ferroelectric Pca2_1 ZrO2(001) film sandwiched between Ti-terminated TiN(111) electrodes under short-circuit conditions, 8 cation planes thick, rock-salt TiN strained to fit the film, abrupt single-domain model, polarization counted from cubic fluorite
functional: TASK on r²SCAN+rVV10 geometries
remark: the same calculation in HSE06 missed its lab check; a band edge is near the Fermi level in r2SCAN+rVV10, so carriers may spill into the film; electrons in the film probably pin an interface's barrier
electron injection barrier at the electrode to which the polarization points: 0.19 eV